Simulation summary

CoMn8 (I4/mmm)
functional: HISS
remark: not the ground state; doubtful
atomic volume: 10.3 Å³/atom

MoTaSe4 (P-6m2)
functional: rVV10
atomic volume: 22.1 Å³/atom